Calculated properties

r2SCAN+rVV10 run on Cs2Tm2USe6 (space group C2/m) finished: NN Tm–Se separation = 2.83 angstrom, NN U–Se separation = 2.84 angstrom, NN Cs–Se separation = 3.58 angstrom
r2SCAN run on Ca4RhIn (space group C2/c) finished: NN Ca–Rh separation = 2.87 angstrom, NN Ca–In separation = 3.29 angstrom
r2SCAN run on CaIr4Si2 (space group P4_2/mnm) finished: NN Ir–Si separation = 2.44 angstrom, NN Ca–Si separation = 2.92 angstrom
r2SCAN run on La3Ga2Si2 (space group C2/m) finished: NN Ga–Si separation = 2.49 angstrom, NN La–Ga separation = 3.10 angstrom
r2SCAN run on Fe2Co4Zn2C (space group I4/mmm) finished: NN Fe–C separation = 1.90 angstrom, NN Co–C separation = 1.92 angstrom, NN Co–Zn separation = 2.54 angstrom
r2SCAN run on Sc3Ag2Sn (space group Cmmm) finished: NN Sc–Ag separation = 2.94 angstrom, NN Sc–Sn separation = 3.00 angstrom
r2SCAN run on AlB2-type HoB2 finished: distance between nearest boron atoms = 1.89 angstrom, NN Ho–B separation = 2.69 angstrom
r2SCAN+U run on Co3OF5 (space group P2_1) finished: NN Co–O separation = 1.73 angstrom, NN Co–F separation = 1.99 angstrom
r2SCAN+rVV10 run on Cs2SiIBr5 (space group I4mm) finished: NN Si–Br separation = 2.41 angstrom, NN Si–I separation = 2.68 angstrom, NN Cs–Br separation = 3.78 angstrom
r2SCAN+rVV10 run on alpha-PtO2 (space group P6_3mc) finished: NN Pt–O separation = 2.03 angstrom
r2SCAN run on Cs2AcPu2O7 (space group P1) finished: NN Pu–O separation = 1.96 angstrom, NN Ac–O separation = 2.62 angstrom, NN Cs–O separation = 3.05 angstrom
r2SCAN run on Mg3Ni2Sn (space group Fd-3m) finished: NN Ni–Sn separation = 2.57 angstrom, NN Mg–Ni separation = 2.74 angstrom
r2SCAN run on ScNi6Al6 (space group Immm) finished: distance between nearest nickel atoms = 2.43 angstrom, NN Ni–Al separation = 2.44 angstrom, NN Sc–Al separation = 2.75 angstrom
r2SCAN run on Ti2Ta3Si4 (space group P2_1/c) finished: distance between nearest silicon atoms = 2.39 angstrom, NN Ta–Si separation = 2.51 angstrom, NN Ti–Si separation = 2.64 angstrom
r2SCAN+rVV10 run on BrF3 (space group Cmc2_1) finished: NN Br–F separation = 1.76 angstrom
r2SCAN+rVV10 run on Rb3NbS4 (space group Pnma) finished: NN Nb–S separation = 2.27 angstrom, NN Rb–S separation = 3.25 angstrom
r2SCAN run on monoclinic TmO(OH) finished: NN O–H separation = 0.96 angstrom, NN Tm–O separation = 2.22 angstrom
r2SCAN run on Mn4NiPt5 (space group Pmmm) finished: NN Mn–Pt separation = 2.67 angstrom, NN Ni–Pt separation = 2.67 angstrom
r2SCAN run on Mn4RhS8 (space group C2/m) finished: NN Mn–S separation = 2.28 angstrom, NN Rh–S separation = 2.39 angstrom
r2SCAN run on ScNbGaC (space group P-6m2) finished: NN Nb–C separation = 2.18 angstrom, NN Sc–C separation = 2.26 angstrom, NN Nb–Ga separation = 2.85 angstrom, NN Sc–Ga separation = 3.00 angstrom
r2SCAN run on LaVSi (space group P4/nmm) finished: NN V–Si separation = 2.52 angstrom, NN La–Si separation = 3.06 angstrom
r2SCAN+U+rVV10 run on NiPd2I6 (space group C2/m) finished: NN Pd–I separation = 2.63 angstrom, NN Ni–I separation = 2.69 angstrom
r2SCAN+rVV10 run on Cs6Au3H2Cl (space group C2/m) finished: NN Cs–H separation = 3.18 angstrom, NN Cs–Cl separation = 3.39 angstrom, NN Cs–Au separation = 3.48 angstrom
r2SCAN+rVV10 run on Cs4U3NpS12 (space group Im-3m) finished: NN U–S separation = 2.55 angstrom, NN Np–S separation = 2.67 angstrom, NN Cs–S separation = 3.69 angstrom